Computed values

La7Zn (Fm-3m) | DFT-r2SCAN | R at λ = 450 nm: 77 % | R at λ = 550 nm: 76 % | R at λ = 633 nm: 76 % | R at λ = 650 nm: 76 %
Sr2MgPt2In3 (Cm) | DFT-r2SCAN | R at λ = 450 nm: 51 % | R at λ = 550 nm: 48 % | R at λ = 633 nm: 50 % | R at λ = 650 nm: 52 %
LiMgPd2Al2 (P-3m1) | DFT-r2SCAN | R at λ = 450 nm: 36 % | R at λ = 550 nm: 59 % | R at λ = 633 nm: 74 % | R at λ = 650 nm: 75 %
LaPd5Sn2 (Immm) | DFT-r2SCAN | R at λ = 450 nm: 46 % | R at λ = 550 nm: 49 % | R at λ = 633 nm: 49 % | R at λ = 650 nm: 50 %
Li4Cu3AcF12 (Im-3) | r2SCAN+U | R at λ = 450 nm: 6 % | R at λ = 550 nm: 6 % | R at λ = 633 nm: 6 % | R at λ = 650 nm: 6 %
Cu2AgAu2 (P4/mbm) | DFT-r2SCAN | R at λ = 450 nm: 59 % | R at λ = 550 nm: 61 % | R at λ = 633 nm: 67 % | R at λ = 650 nm: 70 %
LiCu2Se2 (P-3m1) | DFT-r2SCAN | R at λ = 450 nm: 15 % | R at λ = 550 nm: 10 % | R at λ = 633 nm: 9 % | R at λ = 650 nm: 7 %
Chevrel-phase TlMo6Se8 | DFT-r2SCAN | R at λ = 450 nm: 39 % | R at λ = 550 nm: 43 % | R at λ = 633 nm: 37 % | R at λ = 650 nm: 37 %
VMo2Si (P42/mmc) | DFT-r2SCAN | R at λ = 450 nm: 57 % | R at λ = 550 nm: 61 % | R at λ = 633 nm: 63 % | R at λ = 650 nm: 63 %
CaTa2Ru3 (P4/mmm) | DFT-r2SCAN | R at λ = 450 nm: 49 % | R at λ = 550 nm: 52 % | R at λ = 633 nm: 51 % | R at λ = 650 nm: 52 %
Au2CuGa (Amm2) | DFT-r2SCAN | R at λ = 450 nm: 58 % | R at λ = 550 nm: 69 % | R at λ = 633 nm: 73 % | R at λ = 650 nm: 74 %
Sr2CaSn5 (Cmcm) | DFT-r2SCAN | R at λ = 450 nm: 57 % | R at λ = 550 nm: 60 % | R at λ = 633 nm: 56 % | R at λ = 650 nm: 56 %
V2Re (I4/mmm) | DFT-r2SCAN | R at λ = 450 nm: 56 % | R at λ = 550 nm: 55 % | R at λ = 633 nm: 56 % | R at λ = 650 nm: 57 %
Y2NiAu3Ga4 (P-4m2) | DFT-r2SCAN | R at λ = 450 nm: 48 % | R at λ = 550 nm: 53 % | R at λ = 633 nm: 57 % | R at λ = 650 nm: 58 %
Sc4NiRu2In (R-3m) | DFT-r2SCAN | R at λ = 450 nm: 41 % | R at λ = 550 nm: 41 % | R at λ = 633 nm: 40 % | R at λ = 650 nm: 41 %
Ti6SiN4 (Cmcm) | DFT-r2SCAN | R at λ = 450 nm: 52 % | R at λ = 550 nm: 58 % | R at λ = 633 nm: 60 % | R at λ = 650 nm: 60 %